Simulation summary

## Q³ α-cristobalite SiO2(101) surface (4.9 SiOH nm⁻²), band of the symmetric Hf-C stretch of CH bonded to two C and Hf (mixed with the skeletal bend at N bonded to two C and Hf; skeletal bend at HfH bonded to five C, N and O; 2 modes per cell) at the reacting site after the step O-Hf(C5H5)(NMe2)2* → O-HfH(C5H5)(NMe2)* + MeN=CH2 (earlier: HfCp(NMe2)3 binds at O-H and loses NMe2 as HNMe2), lateral cell size 1.6 nm²
r2SCAN+rVV10 results
remark: not checked against measurements; the product may have lower forms; less sure, as it couples to atoms that were held
infrared intensity per cell for polarization perpendicular to the surface: 2.1 km/mol

## H-terminated Si(111) (one H per surface Si atom), band of the skeletal bend at Mo bonded to Cl, two O and Si (mixed with the motion of the slab's own bonds; Mo-Cl stretch of Cl bonded to Mo; one mode per cell) at the reacting site after the step Si-H* + MoO2Cl2 → Si-MoO2Cl* + HCl, lateral cell size 1.2 nm²
GGA-PBEsol results
remark: not checked against measurements; the product may have lower forms; less sure, as it couples to atoms that were held
infrared intensity per cell for polarization perpendicular to the surface: 0.2 km/mol

## (-111) facet of monoclinic HfO2 hydroxylated to 2.3 terminal and 2.3 bridging OH sites per nm², band of the skeletal bend at C bonded to C and two O (mixed with the skeletal bend at C bonded to C and three F; the lower in wavenumber of 2 such; one mode per cell) at the reacting site after the step OH* + CF3COOH → O2CCF3* + H2O, lateral cell size 1.3 nm²
rev-vdW-DF2 results
remark: not checked against measurements; the product may have lower forms
infrared intensity per cell for polarization perpendicular to the surface: 1.2 km/mol

## β-Si3N4(0001) surface terminated with 6.0 NH2 and 6.0 NH per nm², band of the wag of CH2 bonded to C and Si (mixed with the rock of CH3 bonded to C; one mode per cell) at the reacting site after the step N-H* + Si(nPr)Cl3 → N-Si(nPr)Cl2* + HCl, lateral cell size 1.5 nm²
GGA-PBEsol results
remark: not checked against measurements; the product may have lower forms; rough, from few k-points
IR band intensity per simulation cell (sum over both field directions parallel to the surface): 16 km/mol

## surface-hydroxylated α-Al2O3(0001) with bridge-bonded OH at an areal density of 15.3 nm⁻², band of the bend of OH bonded to two Al (the 4th highest in wavenumber of 5 such; one mode per cell) at the reacting site after the step O-H* + MoCl5 → O-MoCl4* + HCl, lateral cell size 1.4 nm²
GGA-PBEsol results
remark: not checked against measurements; the product may have lower forms
infrared intensity per cell for polarization perpendicular to the surface: 16 km/mol

## bare Ru(0001), band of the scissor of NH2 bonded to two Ru (one mode per cell) at the reacting site after the step NH3 → NH2* + H* (NH3 dissociates at a bond to H), 1.0 nm² cell
rev-vdW-DF2 results
remark: not checked against measurements; the product may have lower forms
infrared intensity per cell for polarization perpendicular to the surface: 29 km/mol